Simulation summary

crystal; symmetry; case; theory; remark; ΔE_sub [eV]
Pb7SnS8; I4/mmm; Ag on the Pb site (site 1 of 2), substitution level 1/14; HSE06; doubtful: it includes the strain energy of another functional's geometry; 1.31
BaBr2F8; I-4; Cl on the F site (site 2 of 4), substitution level 1/32; MS1; doubtful: it includes the strain energy of another functional's geometry; 1.84
Cs2NaLi3As2; Pm; Sr substituting for Na, 1 in 4; HSE06; -; 0.18
MgHg2STe2; Cm; Se on the Te site (next to 3 Hg and 1 Mg), substitution level 1/12; SG4; doubtful: it includes the strain energy of another functional's geometry; -0.28
La2FeZnC; P4/mmm; Ni on the Zn site, substitution level 1/6; SevenNet-0 (machine-learned potential); -; 0.13
Ca4Ni; R-3m; Zn substituting for Ni, 1 in 7; r2SCAN; -; -0.09
RbK2Mn2F7; I4/mmm; Fe on the Mn site, substitution level 1/4; r²SCAN+rVV10; not the ground state; 1.63
CaPd2Ga3; P6/mmm; Y substituting for Ca, 1 in 6; HSE06; -; -0.83